Computed values

DFT-r2SCAN predicts that GaMg3Sr2 [R-3m, rhombohedral] has a ΔE_f of -0.19 eV per atom.